Formula	System	Functional	Remark	Heat of reaction at 298 K (ΔH) [eV]
reaction Ti(N(CH3)2)4(g) + 2 SiH2Cl2(g) → TiSi2(s) + 4 CH3NCH2(g) + 2 H2(g) + 4 HCl(g)	-	ωB97M-V with measured sublimation enthalpies and rev-vdW-DF2's formation energy of the solid	this method missed its lab check	6.55
the reaction 7 Al(CH3)3(g) + TiF4(g) → Al3Ti(s) + 4 AlF(g) + 21 CH3(g)	-	CCSD(T) with measured sublimation enthalpies and rev-vdW-DF2's formation energy of the solid	-	39.34
reaction TiCl4(g) + 9/2 SiH3Cl(g) → TiSi(s) + 3/2 SiHCl3(g) + 2 SiCl2(g) + 6 H2(g)	-	CCSD(T) with measured sublimation enthalpies and rev-vdW-DF2's formation energy of the solid	-	2.09
the reaction Ni(Me-amd)2(g) + 3 SiH2I2(g) → NiSi(s) + 2 CH3NC(CH3)NCH2(g) + 2 SiHI3(g) + 3 H2(g)	Me-amd: N,N'-dimethylacetamidinate	CCSD(T) with measured sublimation enthalpies and rev-vdW-DF2's formation energy of the solid	-	0.55
reaction Sc(Me-amd)Cp2(g) + 3 Al(C2H5)3(g) → Al3Sc(s) + 12/5 CpH(g) + 9 C2H4(g) + 2 HCN(g) + 29/5 H2(g)	Me-amd: N,N'-dimethylacetamidinate	ωB97M-V with measured sublimation enthalpies and rev-vdW-DF2's formation energy of the solid	this method missed its lab check	13.36
reaction 3 Ir(CH2CHCH2)3(g) + 5/3 Si3H8(g) → Ir3Si5(s) + 9 CH3CHCH2(g) + 13/6 H2(g)	-	CCSD(T) with measured sublimation enthalpies and rev-vdW-DF2's formation energy of the solid	-	-12.03
tantalum deposition via TaCl₅(g) + 5 AlI₃(g) → Ta(s) + 5 AlClI₂(g) + 5/2 I2(g)	-	ωB97M-V with measured sublimation enthalpies	this method missed its lab check	3.10
reaction Rh(CH2CHCHCH2)Cp(g) + 47/4 O2(g) → Rh(s) + 9 CO2(g) + 11/2 H2O(g)	-	ωB97M-V with measured sublimation enthalpies	this method missed its lab check	-52.35
reaction Al(CH3CH(CH2)CH3)3(g) + Co(CH2CHCH2)(CO)3(g) → CoAl(s) + 3 CH3C(CH2)CH3(g) + 3/2 C2H2(g) + 3 CO(g) + 5/2 H2(g)	-	ωB97M(2) with measured sublimation enthalpies and rev-vdW-DF2's formation energy of the solid	the same calculation in ωB97M-V missed its lab check	7.64
reaction Co(CO)3(NO)(g) + 2 SiH4(g) → CoSi2(s) + 3 CO(g) + 3/2 H2(g) + NH3(g) + H2O(g)	-	ωB97M(2) with measured sublimation enthalpies and rev-vdW-DF2's formation energy of the solid	the same calculation in ωB97M-V missed its lab check	-1.44
reaction 2 Ru(C6H6)(chd)(g) + 3 SiH3N(CH3)2(g) → Ru2Si3(s) + 2 C6H6(g) + 3 CH3NCH2(g) + 6 C2H2(g) + 8 H2(g)	chd: 1,3-cyclohexadiene	CCSD(T) with measured sublimation enthalpies and rev-vdW-DF2's formation energy of the solid	-	11.09
reaction Mo(CH2CHCH2)4(g) + (CH3)2NNH2(g) → Mo(s) + 11/3 CH3CHCH2(g) + CH3NCH2(g) + HCN(g)	-	CCSD(T) with measured sublimation enthalpies	-	-1.27